HSE06 gives antisite B on the N sublattice next to interstitial H in hexagonal BN (at the measured lattice, charge 0, spin 1/2, about Cs symmetry, nucleus: N with 3 B at 1.43 to 1.46 Å, 2.55 Å from the atom with the most spin, mean of 2 alike) an a_iso(¹⁴N) of 3.70 MHz, a ¹⁴N anisotropic hyperfine constant b (A∥ = a + 2b) of 1.38 MHz, a ¹⁴N nuclear quadrupole coupling constant of -0.50 MHz, an electric field gradient asymmetry parameter of 0.67, a local spin population from Voronoi analysis of 0.022 electrons and a s-orbital spin population in the atom's PAW sphere of 0.002 electrons.
PBEsol on HSE06 geometries predicts that a Ca dopant on an Al site next to a Zn dopant on an Al site in 2H-AlN (charge +1, spin 3/2, about Cs symmetry, nucleus: N with 3 Al at 1.90 to 1.95 Å and 1 Ca at 2.22 Å, with the most spin, mean of 2 alike) (remark: a state with opposed spins is lower; the ground state is unsure) has an a_iso(¹⁴N) of 4.43 MHz, a ¹⁴N anisotropic hyperfine constant b (A∥ = a + 2b) of 7.81 MHz, a ¹⁴N nuclear quadrupole coupling constant of 3.01 MHz and a local spin population from Voronoi analysis of 0.512 electrons.
HSE06 predicts that a Mn dopant on a Ga site next to interstitial F in wurtzite GaN (space group P6_3mc) (charge +2, spin 1/2, about Cs symmetry, nucleus: N with 1 Mn at 1.56 Å and 1 Ga at 2.03 Å, 1.56 Å from the atom with the most spin) (remark: may be spin-contaminated) has an a_iso(¹⁴N) of -25.6 MHz, a ¹⁴N anisotropic hyperfine constant b (A∥ = a + 2b) of -21.1 MHz, a ¹⁴N nuclear quadrupole coupling constant of 4.42 MHz, an electric field gradient asymmetry parameter of 0.04, a local spin population from Voronoi analysis of -0.537 electrons and a s-orbital spin population in the atom's PAW sphere of -0.016 electrons.